With r2SCAN+rVV10, we obtain for a 6-atom Fe cluster on monolayer MoTe2 (lowest flat-lying form) (remark: the flat form isn't level) a shortest Fe-Fe distance within the cluster of 2.32 Å, a shortest distance to a surface Te atom of 2.53 Å, a net Bader charge on the cluster of 0.98 e, a net Hirshfeld spin moment on the cluster of 18.7 μB and an adhesion energy against the free cluster frozen in this shape (positive if bound) of 4.52 eV. Calculations on an F atom (bonded to 3 La of the surface; F-surface La 2.38 to 2.65 Å) of reacted hexafluorobutadiene (split into 3 × F (on La) and C4F3 (on La and O)) on clean (0001) surface of hexagonal La₂O₃ (coverage 0.83 per nm²) with r2SCAN ΔSCF on r2SCAN+rVV10 geometries (remark: its lab check passed, but had no case like this; other products may be lower; a little less sure, as it converged slowly) yield a core-level F 1s binding energy (from the vacuum level of the adsorbate-free surface, calibrated to one measured line) of 688.91 eV. Calculations on the transition state of the gas-phase protolysis Co(EtCp)2 + HI → Co(EtCp)I + EtCpH (quartet path; EtCpH: 1-ethylcyclopentadiene) with ωB97X-D3(BJ) yield a magnitude of the imaginary frequency of 90 cm-1, a total Hirshfeld charge on the first reactant's atoms of 0.02 e and a net spin population on the first reactant's atoms of 2.97. Calculations on a La atom occupying a Zr lattice site in monoclinic zirconia (net spin 1 μB at charge 0 and 0 μB at charge -1) with HSE06 hybrid DFT (remark: the same atoms are lower as another defect; the host also self-traps holes; such energies were too low in their lab check) yield a vertical photoionization energy (hole release from charge 0) of 2.35 eV.